DFT results

Task: estimate the LDA on r²SCAN+rVV10 geometries result for a vacuum-separated ZrO2 (112) slab containing 8 cation planes and constructed from the tetragonal structure (space group P42/nmc) (Miller indices referred to a 3.6 × 3.6 × 5.2 Å cell, under -1.5% biaxial strain, clean surfaces) (remark: not checked against measurements).
Answer: surface energy (mean of both faces, relative to the equally strained crystal) 1.82 J/m2, total energy minus that of the strain-free bulk P21/c structure 559.9 meV per cation, energy of the corresponding bulk at the same strain with respect to unstrained monoclinic (P21/c) bulk 49.8 meV per cation and magnitude of the vacuum-level step across the film 0.00 eV

Q: What does PBEsol on r²SCAN+rVV10 geometries give for a free-standing (110) slab of polar orthorhombic (Pca21) HfO2 with 7 cation layers (c as the polar axis, unpassivated) (remark: not checked against measurements)?
A: The surface energy (mean of both faces) is 1.77 J/m2, the energy difference E − Em (m: bulk monoclinic P21/c phase) is 637.6 meV per cation, the polymorph energy of the bulk from which the slab was cut, measured from the monoclinic (P21/c) bulk is 60.0 meV per cation and the magnitude of the vacuum-level step across the film is 0.13 eV.

Q: What does r²SCAN+rVV10 give for a freestanding (011)-oriented monoclinic Hf0.5Zr0.5O2 (P21/c) thin film with a thickness of 8 cation layers (Hf and Zr planes interleaved one by one, -3% applied biaxial strain, both faces bare) (remark: not checked against measurements)?
A: The surface energy (mean of both faces, relative to the equally strained crystal) is 1.87 J/m2, the total energy minus that of the strain-free bulk P21/c structure is 583.4 meV per cation, the energy of the corresponding bulk at the same strain with respect to unstrained monoclinic (P21/c) bulk is 66.3 meV per cation and the magnitude of the vacuum-level step across the film is 0.09 eV.